Crystal  Space group  Method  Calculated band gap [eV]
PbZn7Al16O32  P-43m  HSE  3.64